Relaxed structures from a DFT study of the gas-phase protolysis NbF2I3 + HI → NbFI4 + HF

They can include metastable forms and fragments. Learned potentials proposed many of the starting structures.

A free molecule (2 F, 3 I and 1 Nb atoms, singlet), relaxed in ωB97X-D3(BJ):
6
pbc="F F F"
Nb 0 0 0
F 0.353 1.828 -0.107
F -0.353 -1.827 0.108
I 1.6 -0.428 -2.001
I -2.519 0.461 -0.43
I 0.918 -0.034 2.43

A free molecule (1 F, 4 I and 1 Nb atoms, singlet), relaxed in ωB97X-D3(BJ):
6
pbc="F F F"
Nb -0.019 0.084 -0.036
F -0.399 1.742 -0.812
I 0.525 -2.266 1.043
I 1.937 -0.165 -1.723
I 0.361 1.298 2.225
I -2.404 -0.692 -0.697

The reactants' complex (2 F, 1 H, 4 I and 1 Nb atoms, singlet), relaxed in ωB97X-D3(BJ):
8
pbc="F F F"
Nb -0.579 -0.341 -0.186
F -1.312 1.369 -0.173
F 0.502 -1.84 0.036
I 0.895 0.348 -2.291
I -2.584 -1.539 -1.274
I -1.211 -0.533 2.421
I 1.635 1.014 1.308
H 2.653 1.522 0.159
